Formula & Space group & System & Functional & Remark & Result \\
\hline
(10-10) EuCdSn surface & P6$_{3}$mc, hexagonal & film thickness 12.7 Å & HSE06 & - & degree of spin polarisation around E$_{F}$ 27.67 %; maximum local spin moment 7.092 μB \\
(110) HfIrCoIn surface & F-43m, cubic & film thickness 9.0 Å & PBEsol & doubtful: the cells may be in different spin or electronic states, so their differences needn't come from the stated change & degree of spin polarisation around E$_{F}$ 11.02 % \\
HfTiV$_{2}$Se$_{8}$ & - & Hf$_{\mathrm{V}}^{0}$ in a sheet, 36-site supercell & r2SCAN & doubtful & degree of spin polarisation around E$_{F}$ 63.01 %; M$_{tot}$ per cell 6.414 μB; maximum local spin moment 1.441 μB \\
MoGe2O6 & C2/c & (001) surface, 7.9 Å film & HSE06 & - & degree of spin polarisation around E$_{F}$ 100 %; maximum local spin moment 0.586 μB \\